DFT-LDA gives W2S3Se in Pmn21 (remark: doubtful: it includes the strain energy of another functional's geometry) an energy per atom referenced to the Pmm2 atomic arrangement of -2.215 meV per atom.
PET-OMAD-S (machine-learned potential) predicts that BST50 in Fm-3m, No. 225 (remark: doubtful: the cells may differ in a second way, such as a distortion that only some of them made, so their differences needn't come from the stated change) has an energy per atom referenced to the Pmm2 atomic arrangement of 7.104 meV per atom.
HSE06 hybrid DFT predicts that TaBa2ScO6 in P4/mmm, No. 123 (P4/mmm site ordering, fraction of unlike pairs = 67%) (remark: doubtful: it includes the strain energy of another functional's geometry) has an energy per atom referenced to the Pmm2 atomic arrangement of -38.53 meV per atom.
HSE06 hybrid DFT gives Mo2S3Se in P2/m (remark: doubtful: it includes the strain energy of another functional's geometry) an energy per atom referenced to the Pmm2 atomic arrangement of -1.318 meV per atom.